We ran Boltzmann equation in r2SCAN on PtSiS in P2_13 (temperature: 300) and found that its average κL (r2SCAN, 300 K) is 42.4 W/(m·K), its r2SCAN BTE phonon thermal conductivity κph in the direction of poorest heat conduction at 300 K is 42.45 W/(m·K), its κL anisotropy (max/min) at 300 K from the r²SCAN phonon BTE is 1.00, its average frequency-normalised phonon linewidth at 300 K (Boltzmann transport, r2SCAN) is 0.2 % and its wave-like tunneling fraction of the lattice thermal conductivity at 300 K from the Boltzmann transport equation with r2SCAN is 0.0 %. We ran Boltzmann equation in r2SCAN on WBe3N4 in Pmn2_1 (temperature: 300) and found that its average κL (r2SCAN, 300 K) is 29.8 W/(m·K), its r2SCAN BTE phonon thermal conductivity κph in the direction of poorest heat conduction at 300 K is 25.68 W/(m·K), its κL anisotropy (max/min) at 300 K from the r²SCAN phonon BTE is 1.25, its average frequency-normalised phonon linewidth at 300 K (Boltzmann transport, r2SCAN) is 0.6 % and its wave-like tunneling fraction of the lattice thermal conductivity at 300 K from the Boltzmann transport equation with r2SCAN is 1 %. We ran Boltzmann equation in r2SCAN on ZnK2O2 in Ibam (temperature: 300) and found that its average κL (r2SCAN, 300 K) is 1.57 W/(m·K). We ran Boltzmann equation in r2SCAN on Li2O2 in P-62m (temperature: 300) and found that its average κL (r2SCAN, 300 K) is 7.95 W/(m·K), its r2SCAN BTE phonon thermal conductivity κph in the direction of poorest heat conduction at 300 K is 6.74 W/(m·K), its κL anisotropy (max/min) at 300 K from the r²SCAN phonon BTE is 1.54, its mode-averaged phonon linewidth normalized by frequency at 300 K with the r2SCAN meta-GGA is 5.1 % and its wave-like tunneling fraction of the lattice thermal conductivity at 300 K from the Boltzmann transport equation with r2SCAN is 14 %. We ran Boltzmann equation in r2SCAN on Sm2VO8P in Pc (temperature: 300) and found that its average κL (r2SCAN, 300 K) is 2.17 W/(m·K), its r2SCAN BTE phonon thermal conductivity κph in the direction of poorest heat conduction at 300 K is 2.04 W/(m·K), its κL anisotropy (max/min) at 300 K from the r²SCAN phonon BTE is 1.18, its mode-averaged phonon linewidth normalized by frequency at 300 K with the r2SCAN meta-GGA is 2.6 % and its wave-like tunneling fraction of the lattice thermal conductivity at 300 K from the Boltzmann transport equation with r2SCAN is 18 %. We ran Boltzmann equation in r2SCAN on Li4O3 in C2/m (temperature: 300) and found that its average κL (r2SCAN, 300 K) is 6.87 W/(m·K), its r2SCAN BTE phonon thermal conductivity κph in the direction of poorest heat conduction at 300 K is 5.75 W/(m·K), its κL anisotropy (max/min) at 300 K from the r²SCAN phonon BTE is 1.49, its mode-averaged phonon linewidth normalized by frequency at 300 K with the r2SCAN meta-GGA is 3.3 % and its wave-like tunneling fraction of the lattice thermal conductivity at 300 K from the Boltzmann transport equation with r2SCAN is 16 %. When scheelite-type LuLiF4 (temperature: 300) is calculated with Boltzmann equation in r2SCAN, the average κL (r2SCAN, 300 K) is 5.3 W/(m·K), the r2SCAN BTE phonon thermal conductivity κph in the direction of poorest heat conduction at 300 K is 4.89 W/(m·K), the κL anisotropy (max/min) at 300 K from the r²SCAN phonon BTE is 1.26, the average frequency-normalised phonon linewidth at 300 K (Boltzmann transport, r2SCAN) is 2.3 % and the wave-like tunneling fraction of the lattice thermal conductivity at 300 K from the Boltzmann transport equation with r2SCAN is 8 %. In experiments on it, the thermal conductivity is 6 W/(m K) (scheelite, 300 K). We ran Boltzmann equation in r2SCAN on InBi2NaO6 in R3 (temperature: 300) and found that its average κL (r2SCAN, 300 K) is 2.47 W/(m·K), its r2SCAN BTE phonon thermal conductivity κph in the direction of poorest heat conduction at 300 K is 2.21 W/(m·K), its κL anisotropy (max/min) at 300 K from the r²SCAN phonon BTE is 1.18, its mode-averaged phonon linewidth normalized by frequency at 300 K with the r2SCAN meta-GGA is 3.8 % and its wave-like tunneling fraction of the lattice thermal conductivity at 300 K from the Boltzmann transport equation with r2SCAN is 18 %. When GaZn2CuS4 in I-4 (temperature: 300) is calculated with Boltzmann equation in r2SCAN, the average κL (r2SCAN, 300 K) is 16.2 W/(m·K). We ran Boltzmann equation in r2SCAN on GaRh3O6 in R3 (temperature: 300) and found that its average κL (r2SCAN, 300 K) is 31.0 W/(m·K), its r2SCAN BTE phonon thermal conductivity κph in the direction of poorest heat conduction at 300 K is 28.50 W/(m·K), its κL anisotropy (max/min) at 300 K from the r²SCAN phonon BTE is 1.13, its average frequency-normalised phonon linewidth at 300 K (Boltzmann transport, r2SCAN) is 0.7 % and its wave-like tunneling fraction of the lattice thermal conductivity at 300 K from the Boltzmann transport equation with r2SCAN is 1 %. We ran Boltzmann equation in r2SCAN on LuSF in Pnma (temperature: 300) and found that its average κL (r2SCAN, 300 K) is 4.12 W/(m·K). We ran Boltzmann equation in r2SCAN on scheelite-type VSmO4 (temperature: 300) and found that its average κL (r2SCAN, 300 K) is 6.8 W/(m·K), its r2SCAN BTE phonon thermal conductivity κph in the direction of poorest heat conduction at 300 K is 5.86 W/(m·K), its κL anisotropy (max/min) at 300 K from the r²SCAN phonon BTE is 1.24, its average frequency-normalised phonon linewidth at 300 K (Boltzmann transport, r2SCAN) is 1.6 % and its wave-like tunneling fraction of the lattice thermal conductivity at 300 K from the Boltzmann transport equation with r2SCAN is 5 %.